Simulation summary

bare Ru(0001) surface, full inhibitor layer of pyridine (bound by pyridine → pyridine*), 1.57 nm² cell, 2.5 molecules per nm² by r²SCAN+rVV10 => mean C–Ru bond distance between adsorbate and surface 2.27 Å, mean N–Ru bond distance between adsorbate and surface 2.14 Å, mean qB of the largest adsorbed fragment of each molecule -0.67 e, Δμ per cell vs. the uninhibited surface (positive for positive end outward) 1.15 e Å